Computed values

According to r²SCAN+rVV10, the reaction O-H* + Ga(NEt2)3 → O-Ga(NEt2)2* + HNEt2 (first ligand exchange) on hydroxylated β-Ga2O3(010) with 5.8 terminal and 5.8 bridging OH/nm² (A = 1.37 nm² per surface cell) has a Bader charge of reacting H (TS) of 0.56 e, a Bader charge of reacting Ga (TS) of 1.76 e and a Bader charge of reacting N (TS) of -1.19 e.
According to r²SCAN+rVV10, the reaction O-H* + InMe3 → O-InMe2* + CH4 (first ligand exchange) on hydroxylated wz-ZnO(10-10) surface bearing 3.0 terminal and 3.0 bridging OH plus 3.0 H2O per nm² (A = 1.34 nm² per surface cell) has a Bader charge of reacting H (TS) of 0.45 e, a Bader charge of reacting In (TS) of 1.40 e and a Bader charge of reacting C (TS) of -0.45 e.
At the r²SCAN+rVV10 level, the reaction Et* → CH2=CH2* + H* (ligand's decomposition on a metal; following C2H6 → Et* + H) on W(110) surface, no adsorbates or surface termination groups (A = 1.13 nm² per surface cell) shows a Bader charge of reacting H (TS) of -0.16 e.
At the r²SCAN+rVV10 level, the reaction Ga(C2H5)2* → GaC2H5* + H* + C2H4(g) (β-hydride elimination; the group's β H atom goes to a surface Ga atom that is three or more bonds from its site) at two bonded surface atoms (Ga-H and Sb-Ga(C2H5)2) on GaSb (110) surface, otherwise clean (A = 1.58 nm² per surface cell) shows a Bader charge of reacting H (TS) of -0.33 e.